{"compound": "AlSiCN", "space_group": "P3m1", "method": "WC", "theoretical direct gap Eg,dir [eV]": 4.135}
{"compound": "LaSi2TaO8", "space_group": "I-4", "method": "PBE0", "theoretical direct gap Eg,dir [eV]": 5.545}
{"compound": "ZnHg2S3", "space_group": "Cc", "method": "PBE0", "theoretical direct gap Eg,dir [eV]": 1.802}
{"compound": "Cs2HgClBr3", "space_group": "Immm", "system": "+1% (100) biaxial strain, out-of-plane dimension fixed", "method": "DD-r²SCANH", "theoretical direct gap Eg,dir [eV]": 4.364}